DFT results

HSE06 on r2SCAN geometries predicts that an O atom (bonded to 2 In and 2 Zn; 3.78 Å from the defect) at interstitial H (charge +1; as a hydroxyl; nearest metals Ga at 2.4 Å, In at 2.6 Å, Zn at 3.2 Å, Zn at 3.4 Å and Ga at 3.8 Å) in a-InGaZnO₄ at a low density of 5.24 g/cm³ (remark: such values missed their lab check; a learned potential made the glass; the structure isn't a minimum in HSE06) has a ¹⁷O C_Q of 2.25 MHz.